Formula & Space group & Functional & ρ [g/cm3] & Energy relative to competing phases [meV atom⁻¹] & Cohesive energy [eV per atom] & measured \\
\hline
Li2SiS3 & Cmc21 & r2SCAN & 1.95 & -10 & 3.98 & density = 1.97 g/cm³ (equilibrium orthorhombic, calculated from lattice parameters) \\